{"compound": "4H-SiC", "space_group": "P63mc", "system": "Ir on Si's site, 4H polytype, charge -1, spin 1, on the hexagonal site of Si, about Cs symmetry, nucleus: Ir with 4 C at 2.01 to 2.08 Å, part of the defect and with the most spin", "method": "hybrid DFT (HSE06)", "remark": "transition-metal guests' couplings missed their lab check; the ground state is unsure; the orbital term is left out, and may be large; the isotropic part lacks core polarization; in a test radical the isotropic part was over 25% off the all-electron value", "axial ¹⁹³Ir hyperfine coupling b (A∥ = a + 2b) [MHz]": -13.2}